Computed values

theta-Al2O3, vacancy–Ga complex (V_Al–Ga_Al), charge -2, spin 1/2, on the Al site with 4 O at a mean 1.77 Å and the Al site with 4 O at a mean 1.77 Å, about C1 symmetry, nucleus: Al with 6 O at 1.81 to 2.09 Å, part of the defect, 6.33 Å from the atom with the most spin by r2SCAN on HSE06 geometries (remark: the isotropic part lacks core polarization) -> isotropic ²⁷Al hyperfine coupling a -0.17 MHz, axial ²⁷Al hyperfine coupling b (A∥ = a + 2b) 0.07 MHz
2H-AlN, vacancy–Zr complex (V_N–Zr_Al), charge +1, spin 1/2, about Cs symmetry, nucleus: Al with 3 N at 1.86 to 1.90 Å, 2.91 Å from the atom with the most spin by HSE (remark: the isotropic part lacks core polarization) -> isotropic ²⁷Al hyperfine coupling a 107 MHz, axial ²⁷Al hyperfine coupling b (A∥ = a + 2b) 14.2 MHz